First-principles data

| Compound | Symmetry | Theory | Result |
|---|---|---|---|
| ZrH3 | Pm-3n | r2SCAN | mass density 5.48 g/cc; formation energy ΔE<sub>cp</sub> relative to the most competing phases 72 meV per atom; atomisation energy per atom 3.58 eV/atom; density of states at the Fermi level 0.21 per eV per atom |
| LiC<sub>5</sub> | #65 | r2SCAN | mass density 2.24 g/cc; formation energy ΔE<sub>cp</sub> relative to the most competing phases 17 meV per atom; atomisation energy per atom 6.62 eV/atom; density of states at the Fermi level 0.16 per eV per atom |
| MnCrSi<sub>4</sub> | #65 | r2SCAN | mass density 5.24 g/cc; formation energy ΔE<sub>cp</sub> relative to the most competing phases 52 meV per atom; atomisation energy per atom 4.43 eV/atom; density of states at the Fermi level 0.08 per eV per atom |
| RuKH<sub>3</sub> | #194 | r2SCAN | mass density 3.44 g/cc; atomisation energy per atom 2.98 eV/atom |
| W<sub>2</sub>Sn<sub>3</sub>O<sub>9</sub> | #198 | r2SCAN | mass density 4.84 g/cc; formation energy ΔE<sub>cp</sub> relative to the most competing phases 93 meV per atom; atomisation energy per atom 5.51 eV/atom |
| BaCaTl6 | P4/mmm | r2SCAN | mass density 9.57 g/cc; formation energy ΔE<sub>cp</sub> relative to the most competing phases 47 meV per atom; atomisation energy per atom 2.37 eV/atom; density of states at the Fermi level 0.61 per eV per atom |
| Mg2Zr7N9 | P-3m1 | r2SCAN | mass density 6.36 g/cc; formation energy ΔE<sub>cp</sub> relative to the most competing phases 42 meV per atom; atomisation energy per atom 6.58 eV/atom; density of states at the Fermi level 0.20 per eV per atom |
| LiSiS | #166 | r²SCAN+D4 | mass density 2.01 g/cc; formation energy ΔE<sub>cp</sub> relative to the most competing phases 92 meV per atom |